When the (100) facet of Mn$_2$P$_2$PtRu (#31) (3.6 Å slab) is calculated with GGA-PBEsol, the WF is 4.61 eV. When Si$_{Ga}$ in a sheet of GaSe (biaxially strained in plane by +2%, doped at 1 in 18) is calculated with GGA-PBE (remark: doubtful), the WF is 3.76 eV. We ran GGA-PBE on the (110) surface of beta1-Cu3Al (Fm-3m) (8.3 Å film) and found that its WF is 4.64 eV. We ran LDA on a 2D form of MoSeTe (#160) (number of layers: 4) (remark: doubtful) and found that its WF is 5.64 eV. We ran LDA on the (001) facet of MoSi$_6$W$_2$ (#21) (13.3 Å slab) and found that its WF is 4.69 eV. When Sb$_{Se}$ in a sheet of PtSe$_2$ (dopant: Sb, 12.5%) is calculated with GGA-PBE (remark: doubtful), the WF is 5.43 eV. When the (010) facet of HfSi$_4$Ti (#38) (3.6 Å slab) is calculated with GGA-PBEsol, the WF is 4.46 eV. When the (110) facet of MoRe$_2$Ti (#225) (8.8 Å slab) is calculated with r2SCAN+SOC, the WF is 4.80 eV. When a (111)-oriented slab of Au (≈12 Å thick, Au → Pd substitution at the outermost Au sites) is calculated with GGA-PBE, the WF is 5.19 eV. We ran LDA on As$_{Se}$ in a sheet of SSeSi (site fraction 1/12) (remark: doubtful) and found that its WF is 5.77 eV. We ran GGA-PBEsol on the (001) surface of CaBi2 (Cmcm) (11.3 Å film) and found that its WF is 3.81 eV. When the (101) facet of CuO (#131) (7.7 Å slab) is calculated with GGA-PBE, the WF is 5.42 eV. Experiment gives CuO (C2/c) a work function of 5.34 eV (photoemission). We ran GGA-PBEsol on the (101) facet of θ-Al$_2$Cu (#140) (7.6 Å slab) and found that its WF is 4.34 eV. When the (10-10) facet of CV$_2$ (#164) (5.0 Å slab) is calculated with GGA-PBEsol, the WF is 3.42 eV. We ran AM05 on the (001) surface of Ta (Im-3m) (21.3 Å film) and found that its WF is 3.75 eV. Measurements on the (001) surface of Ta (Im-3m) find a work function of 4.15 eV (single crystal, (001) face). We ran LDA on the (0001) facet of alpha-B (12.5 Å slab) and found that its WF is 4.94 eV. When B (phase not stated) is measured, the work function is 4.5 eV (photoelectric). We ran GGA-PBE on the (11-20) facet of IPdPtSb (#156) (8.5 Å slab) and found that its WF is 4.60 eV. We ran r²SCAN on the (10-11) facet of ε-OTi (7.1 Å slab) and found that its WF is 3.47 eV. Measurements on OTi (phase not stated) find a work function of 4.7 eV (photoemission spectroscopy). We ran r²SCAN on the (001) facet of B20 CoSi (11.0 Å slab) and found that its WF is 4.56 eV. Experimentally, CoSi (P213) has a work function of 4.87 eV (polycrystal). We ran GGA-PBE on the (10-10) facet of CuTa (#166) (5.7 Å slab) and found that its WF is 4.41 eV. When the (10-10) facet of MnNi (#166) (4.9 Å slab) is calculated with r²SCAN (remark: doubtful), the WF is 4.68 eV. When the (100) facet of NbO$_4$Ti (#65) (9.9 Å slab) is calculated with optB86b-vdW+U, the WF is 4.92 eV. When the (100) facet of Al$_5$In$_2$ (#12) (13.4 Å slab) is calculated with RPBE, the WF is 3.77 eV. We ran GGA-PBE on the (010) facet of SiV (#38) (10.5 Å slab) and found that its WF is 4.10 eV. When the (100) facet of La$_3$Pb$_7$ (#65) (9.5 Å slab) is calculated with r²SCAN, the WF is 3.49 eV. We ran GGA-PBE on the (010) facet of K$_2$PbSiTe$_4$ (#12) (10.5 Å slab) and found that its WF is 3.95 eV. We ran HSE03 on the (110) facet of B$_6$Sr (#221) (8.9 Å slab) and found that its WF is 4.90 eV. In experiments on B6Sr (Pm-3m), the work function is 2.67 eV (Richardson constant 0.14 A/cm2K2). When the (001) facet of LiNiO$_2$ (#141) (6.3 Å slab) is calculated with GGA-PBE, the WF is 4.93 eV. When the (100) facet of As$_2$Pd$_2$Sr (#139) (8.9 Å slab) is calculated with GGA-PBE, the WF is 3.94 eV. We ran PW91 on the (100) facet of HfNi$_2$Si$_2$ (#139) (3.7 Å slab) and found that its WF is 4.46 eV. We ran LDA on a 2D form of Nb$_2$S$_6$Sn (#12) (1-layer-thick film) and found that its WF is 5.87 eV. When the (10-10) surface of ScNbInC (P63mc) (14.1 Å film) is calculated with GGA-PBEsol, the WF is 2.69 eV.